| Crystal | Case | Method | Remark | Log10 of the equilibrium fractional coverage by the intact molecule, ignoring reactions (250 °C) |
|---|---|---|---|---|
| clean ruthenium (10-10) surface | tetrakis(dimethylamido)hafnium adsorbed on a full inhibitor layer of aniline (bound by aniline → C6H6N* + ½ H2; 3.3 per nm²), less one molecule per cell,, 0.92 nm² cell, gas at 10 Pa | transition-state theory on optB88-vdW//r2SCAN+rVV10 | not checked against measurements; crowded by its periodic images; its electronic state is in doubt; r2SCAN+rVV10's magnetism here may be an artefact; with estimated vibrations | -2.2 |
| model of the native oxide film on cobalt, wurtzite CoO(0001) with bridging OH at a surface density of 5.7 nm⁻² | Mo(C6H6)2 adsorbed, 1.40 nm² cell, gas at 10 Pa | transition-state theory on HSE06-D3(BJ)//r2SCAN+rVV10 | not checked against measurements; a structure isn't fully relaxed | -5.9 |